Computed values

Ta3Nb3As3Sb2P in C2 / r²SCAN+SOC (remark: doubtful: it includes the strain energy of another functional's geometry) / energy of mixing from TaNbAsP and TaNbAsSb in the Imm2 structure 39.81 meV/atom